DFT results

| Crystal | Symmetry | Theory | Result |
|---|---|---|---|
| hexagonal perovskite Ba$_{5}$Ta$_{4}$O$_{15}$ | - | HSE06+D3 | energy of formation -3.2 eV per atom |
| YbCl2 | Pbca | r²SCAN+rVV10 | cohesive energy 4.32 eV per atom |